First-principles data

Within PBEsol, Hf-site Ti in ordered Hf₀.₅Zr₀.₅O₂ [I4₁/a] (substitution level 1/4) is found to have a lattice constant a of 5.036 Å, a lattice constant c of 10.37 Å, a mean distance from the doped site to its 4 nearest neighbours of 1.881 Å and a change in volume per atom of 0.016 %.

PdAu [R-3m] (+0.8% biaxial strain in the (0001) plane ({111} of the parent cubic lattice)) was studied in PBEsol, where its lattice constant a equals 2.840 Å and its lattice constant c equals 13.62 Å.

TaWS₂Se₂ [Pm] was studied in PBE+D3(BJ), where its lattice constant a equals 5.706 Å, its lattice constant b equals 3.295 Å, its lattice constant c equals 6.394 Å, its density equals 8.425 g/cm³, its mean distance to the nearest neighbour equals 2.467 Å and its β of the conventional cell equals 105.8 °.

CrTe (chromium(II) telluride) [Fm-3m] was studied in PBE, where its lattice constant a equals 5.734 Å, its density equals 6.329 g/cm³, its mean distance to the nearest neighbour equals 2.867 Å and its shortest distance between two atoms equals 2.867 Å.

Within PBE, Cd substituting for Al (next to 1 Co) in CoAg3Al6 [P3m1] (1 in 18) is found to have a lattice constant a of 4.311 Å, a lattice constant c of 10.57 Å, a mean distance from the doped site to its nearest neighbour of 2.592 Å and a change in volume per atom of 1.241 %.

Cd-site Tl (next to 3 S and 1 Te) in ordered Cd₀.₅Mg₀.₂₅Zn₀.₂₅S₀.₇₅Te₀.₂₅ [Pm] (substitution level 1/8) was studied in r²SCAN, where its lattice constant a equals 6.810 Å, its lattice constant b equals 4.211 Å, its lattice constant c equals 7.218 Å, its mean distance from the doped site to its 4 nearest neighbours equals 2.817 Å and its change in volume per atom equals 1.613 %.

CdHg2Te3 [C2] was studied in PBE, where its lattice constant a equals 7.903 Å, its lattice constant b equals 4.936 Å, its lattice constant c equals 10.56 Å and its β of the conventional cell equals 94.74 °.

B-site C in YRu₃B₂ [P6/mmm] (25% C doping) was studied in r²SCAN, where its lattice constant a equals 5.480 Å, its lattice constant c equals 2.987 Å, its mean distance from the doped site to its 6 nearest neighbours equals 2.150 Å and its change in volume per atom equals -1.157 %.

Pd₂Si (dipalladium silicide) [P31m] was studied in PBE, where its lattice constant a equals 6.519 Å and its lattice constant c equals 3.536 Å.

LiCoPO₄ (lithium cobalt(II) phosphate) [I-4] was studied in PBEsol, where its lattice constant a equals 4.750 Å, its lattice constant c equals 7.322 Å, its density equals 3.233 g/cm³, its mean distance to the nearest neighbour equals 1.672 Å and its shortest distance between two atoms equals 1.552 Å.

Cl-site S in K₂PtCl₄ (dipotassium tetrachloroplatinate) [P4/mmm] (substitution level 1/16) was studied in PBE, where its lattice constant a equals 7.133 Å, its lattice constant c equals 4.205 Å, its mean distance from the doped site to its nearest neighbour equals 2.223 Å and its change in volume per atom equals 0.570 %.

When RuSi (P213) is measured, a = 4.7 Å (cubic, T^4). FeSi-type ruthenium monosilicide [P2₁3] was studied in PBE, where its lattice constant a equals 4.734 Å.

As-site Te in a sheet of WAsBr (in-plane ε_xx = ε_yy = +2%, 1/12 substitution) was studied in PBEsol, where its lattice constant a equals 3.305 Å, its height between the outermost atoms equals 3.648 Å, its mean distance from the doped site to its 3 nearest neighbours equals 2.734 Å and its change in area per atom equals 0.000 %.

Measurements on SiC (P63mc) find a = 3.073, c = 10.053 Å (4H, 300 K, X-ray diffraction) and a density of 3.16 g/cm³ (4H). 4H-carborundum was studied in LDA, where its lattice constant a equals 3.063 Å, its lattice constant c equals 10.03 Å, its density equals 3.269 g/cm³, its mean distance to the nearest neighbour equals 1.875 Å and its shortest distance between two atoms other than H equals 1.874 Å.

Ti-site Fe in orthorhombic barium metatitanate (doped at 1 in 6, biaxially strained by +0.5% in the (001) plane) was studied in PBE, where its lattice constant a equals 4.002 Å, its lattice constant b equals 5.838 Å, its lattice constant c equals 5.813 Å, its mean distance from the doped site to its 4 nearest neighbours equals 1.914 Å and its change in volume per atom equals -0.622 %.

Within PBEsol, PtPd₃Ge₂Si₂ [Pm] is found to have a lattice constant a of 5.620 Å, a lattice constant b of 3.561 Å, a lattice constant c of 6.110 Å, a density of 9.721 g/cm³, a mean distance to the nearest neighbour of 2.450 Å and a β of the conventional cell of 90.23 °.